Simulation summary

crystal	symmetry	case	functional	result
Al6PAs4Sb	P3m1	-	hybrid DFT (HSE06)	theoretical smallest direct gap 1.264 eV; hole mass (harmonic mean over directions) 0.290 m_e
Mg2SeTe	R-3m, No. 166	uniaxial ε_[1-100] = +1%, ε_⊥ = 0	DD-RSH-CAM	theoretical smallest direct gap 2.060 eV